Simulation summary

| Crystal | Case | Functional | Remark | Result |
|---|---|---|---|---|
| bare amorphous InGaZnO4 | F atom (in CF; bonded to C) of reacted CF2 (split into CF (on Ga and O) and F (on Ga and Zn)), coverage 0.86 per nm² | r²SCAN ΔSCF on r²SCAN+rVV10 geometries | not checked against measurements; one small patch, and a learned potential made the glass; other products may be lower; less sure, as electrons probably drifted into a level that the hole pulls down | chemical shift ΔEb of the fluorine 1s binding energy relative to fluorine bonded to carbon in CF2 vapour -1.44 eV; final-state contribution to the F 1s core-level shift relative to F bonded to C in gas-phase CF2 -1.87 eV |
| Cu(111) slab with a single B-for-Cu substitution at 4.1 Å depth | - | rev-vdW-DF2 | this method missed its lab check on pure metals | substitution energy of B for Cu (B referenced to gas-phase BH3 minus 3/2 H2, Cu to solid Cu) 0.72 eV |